First-principles data

Q: What does optB88-vdW//rev-vdW-DF2 give for Ru(C6H6)(tmm) adsorbed on Ru(0001) precovered with 10.1 O per nm² (1.59 nm² cell, tmm: trimethylenemethane) (remark: the same calculation in rev-vdW-DF2 missed its lab check on clean surfaces)?
A: The binding energy to the surface (negative if bound) is -1.21 eV and the change in adsorption energy relative to the clean surface (positive = weaker binding) is 0.43 eV.